Calculated properties

1. triclinic HfZr₃O₈ in P1, neutral Hf-on-Zr antisite defect (Hf(Zr)) (site 3 of 3), 36-atom cell, from the pure elements: optB88-vdW (remark: doubtful: it includes the strain energy of another functional's geometry) defect formation enthalpy ΔH_f -0.30 eV
2. trigonal GaAl₂Sb₃ in P3m1, neutral Al vacancy (V(Al)) (site 1 of 2), 24-atom cell, from the pure elements: SevenNet-0+D3(BJ) (machine-learned potential) defect formation enthalpy ΔH_f 1.14 eV
3. monoclinic SnSi₅ in P2/m, neutral Sn-on-Si antisite defect (Sn(Si)) (site 2 of 5), 24-atom cell, Sn-rich: SevenNet-0 (machine-learned potential) defect formation enthalpy ΔH_f 0.55 eV
4. tetragonal nickel(II) sulfide in P4₂/mmc, neutral Ni-on-S antisite defect (Ni(S)), 32-atom cell, S-rich: DFT (PBEsol) (remark: doubtful: it includes the strain energy of another functional's geometry) defect formation enthalpy ΔH_f 4.36 eV
5. tetragonal SiGe₃ in P-4m2, neutral Si vacancy (V(Si)), 32-atom cell, Si-rich: PET-OMat-S (machine-learned potential) defect formation enthalpy ΔH_f 2.42 eV
6. monoclinic arsenic triselenide in C2/m, neutral Se vacancy (V(Se)) (site 2 of 3), 30-atom cell, As-rich: r²SCAN+rVV10 (remark: doubtful: it includes the strain energy of another functional's geometry) defect formation enthalpy ΔH_f 0.86 eV
7. fcc ruthenium, neutral N interstitial (Nᵢ), 27-atom cell, from the pure elements: PET-OMAD-S (machine-learned potential) defect formation enthalpy ΔH_f 0.55 eV
8. trigonal BaSr₂Ti₃O₉ in P-3m1, neutral Ti vacancy (V(Ti)) (site 1 of 2), 30-atom cell, from the pure elements: DFT (PBEsol) defect formation enthalpy ΔH_f 15.28 eV
9. ScGa2N3 in P3m1, neutral Li interstitial, 48-atom cell, from the pure elements: DFT (PBEsol) (remark: doubtful: it includes the strain energy of another functional's geometry) defect formation enthalpy ΔH_f 1.79 eV
10. orthorhombic lanthanum diantimonide in Cmce, neutral H interstitial (Hᵢ), 24-atom cell, Sb-rich: DFT (PBE) (remark: doubtful) defect formation enthalpy ΔH_f 0.23 eV
11. hexagonal WMoRu₆ in P-6m2, neutral W-on-Ru antisite defect (W(Ru)) (site 2 of 2), 24-atom cell, from the pure elements: RPBE (remark: doubtful: it includes the strain energy of another functional's geometry) defect formation enthalpy ΔH_f 0.53 eV
12. hexagonal scandium oxysulfide in P6₃/mmc, neutral O vacancy (V(O)), 30-atom cell, from the pure elements: LAK (remark: doubtful: it includes the strain energy of another functional's geometry) defect formation enthalpy ΔH_f 6.37 eV
13. trigonal copper gallium sulfide in P3m1, neutral S vacancy (V(S)) (next to 3 Cu and 1 Ga), under -4.5% of biaxial strain in the (0001) plane, 36-atom cell, from the pure elements: PET-OMat-S (machine-learned potential) defect formation enthalpy ΔH_f 0.44 eV
14. trigonal HfZrS₃Se in P3m1, neutral S vacancy (V(S)) (site 2 of 3), 24-atom cell, from the pure elements: DFT (PBE) (remark: doubtful: it includes the strain energy of another functional's geometry) defect formation enthalpy ΔH_f 4.15 eV
15. orthorhombic CoNi₃Si₈ in Pmmm, neutral Co-on-Ni antisite defect (Co(Ni)) (site 2 of 2), 24-atom cell, from the pure elements: SevenNet-l3i5 (machine-learned potential) defect formation enthalpy ΔH_f -0.44 eV
16. MgZn3F8 in Immm, neutral F vacancy (site 1 of 3), 36-atom cell, from the pure elements: DFT (r2SCAN) defect formation enthalpy ΔH_f 6.13 eV